amorphous Al2O3 with 7.2 OH per nm², reaction O-H* + WOCl4 → O-WOCl3* + HCl at a full inhibitor layer of (dimethylamino)trimethylsilane (bound by SiMe3(NMe2) + H* → SiC3H9* + C2H7N; 2.7 per nm²), 1.11 nm² cell by r2SCAN+rVV10 (remark: one patch of a glass that a learned potential made; the slab has a lower form) -> QTAIM charge of the reacting O atom at the transition state -1.27 e, QTAIM charge of the reacting H atom at the transition state 0.45 e, QTAIM charge of the reacting W atom at the transition state 2.72 e, QTAIM charge of the reacting Cl atom at the transition state -0.51 e
clean (110) surface of tungsten, reaction HfCp(NMe2)3 → C11H22HfN3* + H* (by C-H scission; HfCp(NMe2)3 = (cyclopentadienyl)tris(dimethylamido)hafnium) at a full inhibitor layer of aniline (bound by aniline → C6H6N* + ½ H2; 2.7 per nm²), 1.48 nm² cell by optB88-vdW//r2SCAN+rVV10 (remark: not checked against measurements) -> ΔE‡ relative to the separated reactants 0.27 eV, reaction barrier from the adsorbed state 1.39 eV, ΔETS, inhibited minus uninhibited surface, each at its best site 2.79 eV
clean (111) surface of copper, reaction Ru(EtCp)2 → C14H17Ru* + H* (by C-H scission; Ru(EtCp)2 = bis(ethylcyclopentadienyl)ruthenium) at a full inhibitor layer of 1,2-ethanedithiol (bound by ethanedithiol → C2H5S2* + ½ H2; 6.1 per nm²), less one molecule per cell,, 1.48 nm² cell by optB88-vdW//r2SCAN+rVV10 (remark: not checked against measurements; the inhibitors move aside, over an unknown barrier; the reference layer relaxed to a lower form) -> ΔE‡ relative to the separated reactants 0.90 eV, reaction barrier from the adsorbed state 1.95 eV, ΔETS, inhibited minus uninhibited surface, each at its best site 0.73 eV, reaction energy to the adsorbed products, relative to the separated reactants 0.69 eV
clean TiN (100) facet, reaction [C6H6N]* + Si2Cl6 → Cl* + [C6H6N]Si(SiCl3)Cl2 at a full inhibitor layer of aniline (bound by aniline → C6H6N* + ½ H2; 4.5 per nm²), 1.78 nm² cell by r2SCAN+rVV10 -> QTAIM charge of the reacting Ti atom at the transition state 1.88 e, QTAIM charge of the reacting N atom at the transition state -1.28 e, QTAIM charge of the reacting Si atom at the transition state 2.21 e, QTAIM charge of the reacting Cl atom at the transition state -0.76 e
clean (0001) surface of ruthenium, reaction [C6H6N]* + Hf(MeCp)2Me2 → Me* + [C6H6N]Hf(MeCp)2Me* (Hf(MeCp)2Me2 = dimethylbis(methylcyclopentadienyl)hafnium) at a full inhibitor layer of aniline (bound by aniline → C6H6N* + ½ H2; 1.9 per nm²), less one molecule per cell,, 1.57 nm² cell by rev-vdW-DF2//r2SCAN+rVV10 (remark: not checked against measurements; from a constrained structure, not a true saddle; the true top may be higher) -> ΔE‡ relative to the separated reactants -0.89 eV
amorphous HfO2 with 6.7 OH per nm², inhibitor layer of dichlorodimethylsilane (bound by SiMe2Cl2 + H* → SiC2H6Cl* + HCl), 1.19 nm² cell, 0.8 molecules per nm² by r2SCAN+rVV10 (remark: one patch of a glass that a learned potential made) -> projected vdW area of the molecules per unit surface area, overlaps counted once 0.24, largest gap diameter 9.0 angstrom, mean molecular height above the surface, measured to the topmost atom 3.8 angstrom
non-crystalline SiO₂ with 4.1 surface OH groups per square nanometer, reaction AlH3(NMe3) → AlH3* + NMe3 (AlH3(NMe3) = trihydrido(trimethylamine)aluminium) at a full inhibitor layer of (dimethylamino)trimethylsilane (bound by SiMe3(NMe2) + H* → SiC3H9* + C2H7N; 2.8 per nm²), 1.45 nm² cell by rev-vdW-DF2//r2SCAN+rVV10 (remark: not checked against measurements; one patch of a glass that a learned potential made; the slab has a lower form) -> E(separated products) − E(separated reactants) 0.66 eV
Cu2O(100) with 5.6 bridging OH per nm² (a model of copper's native oxide), carrying the product of O-H* + Mo(NtBu)2(NMe2)2 → O-Mo(NtBu)2(NMe2)* + HNMe2, reaction Mo(NtBu)2(NMe2)* + H2 → MoH(NtBu)2* + HNMe2, 1.43 nm² cell by rev-vdW-DF2//r2SCAN+rVV10 (remark: not checked against measurements) -> reaction energy to the adsorbed products, relative to the separated reactants 0.06 eV, E(separated products) − E(separated reactants) 0.88 eV, desorption energy of the gaseous by-product 0.82 eV
disordered RuO2 layer on Ru(0001), with 3.8 OH per nm² (a model of ruthenium's native oxide), tetrakis(dimethylamido)zirconium adsorbed, 1.57 nm² cell by transition-state theory on r2SCAN+rVV10 (remark: not checked against measurements; includes a change of the surface's moments; includes a rearrangement of the surface; one patch of a glass that a learned potential made) -> Arrhenius activation energy of molecular desorption at 250 °C 3.70 eV, lg(A/s⁻¹) for desorption of the undissociated molecule, T = 250 °C 22.9, lg(k_des/s⁻¹), molecular desorption, T = 150 °C -21.2, lg(k_des/s⁻¹), molecular desorption, T = 250 °C -12.8, lg(k_des/s⁻¹), molecular desorption, T = 350 °C -7.1, lg(k_des/s⁻¹), molecular desorption, T = 450 °C -3.0
amorphous MoO₃ with an OH density of 4.1 nm⁻², as a model of native Mo oxide, reaction O-H* + Ru(EtCp)2 → O-Ru(EtCp)* + EtCpH (Ru(EtCp)2 = bis(ethylcyclopentadienyl)ruthenium) at a full inhibitor layer of ethanol (bound by EtOH + OH* → C2H5O* + H2O; 3.4 per nm²), less one molecule per cell,, 1.46 nm² cell, gas at 10 Pa by transition-state theory on optB88-vdW//r2SCAN+rVV10 (remark: not checked against measurements; a structure isn't fully relaxed; from a constrained structure, not a true saddle; one patch of a glass that a learned potential made; the adsorbed precursor is ionized, so this holds only at about one per cell; with estimated vibrations) -> lg(r_net / s⁻¹) per site, competing pathways excluded, T = 150 °C -4.6, lg(r_net / s⁻¹) per site, competing pathways excluded, T = 250 °C -3.4, lg(r_net / s⁻¹) per site, competing pathways excluded, T = 350 °C -3.1
a-Si₂N₂O with mixed termination (1.7 NH₂ + 3.4 OH + 3.4 NH per nm²), reaction O-[C3H9Si]* + Hf(NMe2)4 → O-Hf(NMe2)3* + [C3H9Si]NMe2 (Hf(NMe2)4 = tetrakis(dimethylamido)hafnium) at a full inhibitor layer of (dimethylamino)trimethylsilane (bound by SiMe3(NMe2) + H* → SiC3H9* + C2H7N; 2.5 per nm²), less one molecule per cell,, 1.18 nm² cell, gas at 10 Pa by transition-state theory on optB88-vdW//r2SCAN+rVV10 (remark: not checked against measurements; from a constrained structure, not a true saddle; its edge-sharing tetrahedra may be unusually reactive; one patch of a glass that a learned potential made; the slab has a lower form; with estimated vibrations) -> lg(r_net / s⁻¹) per site, competing pathways excluded, T = 150 °C -25.1, lg(r_net / s⁻¹) per site, competing pathways excluded, T = 250 °C -21.6, lg(r_net / s⁻¹) per site, competing pathways excluded, T = 350 °C -19.2
hydroxylated monoclinic ZrO2(-111), with 4.5 bridging OH per nm², carrying the product of Ru(chd)(CO)3 → Ru(chd)(CO)2* + CO, reaction Ru(chd)(CO)2* + H2 → Ru(chd)(CO)(H2)* + CO, 1.33 nm² cell by r2SCAN+rVV10 (remark: not checked against measurements) -> reaction barrier from the adsorbed state 1.41 eV, ΔE‡ relative to the separated reactants 1.30 eV, reaction energy to the adsorbed products, relative to the separated reactants 1.01 eV, E(separated products) − E(separated reactants) 1.39 eV, desorption energy of the gaseous by-product 0.37 eV